DFT results

elementary step *C₆H₆ → *cyclo[CCHCHCHCHCH] + *H on the Ru(101̄5) facet by harmonic transition-state theory on rev-vdW-DF2 (remark: this method missed its lab check on barriers) → log10 of the forward rate constant in s⁻¹ at 200 °C 9.6, log10 of the forward rate constant in s⁻¹ at 300 °C 10.1, log10 of the forward rate constant in s⁻¹ at 400 °C 10.5, common logarithm of the rate constant of the back reaction in s⁻¹ per site, at 300 °C and unit coverages 7.0, log10 of the probability of reaction per surface impingement from the gas at 300 °C 0.0
reaction MoCp(CO)2(NO)* → Mo(cyclo[CCHCHCHCH])(CO)2(NO)* + H* on Mo(110) by harmonic transition-state theory on RPBE//rev-vdW-DF2 (remark: it probably has a faster way to split) → log10 of the forward rate constant in s⁻¹ at 200 °C -10.5, log10 of the forward rate constant in s⁻¹ at 300 °C -6.5, log10 of the forward rate constant in s⁻¹ at 400 °C -3.6, log10 of the probability of reaction per surface impingement from the gas at 300 °C 0.0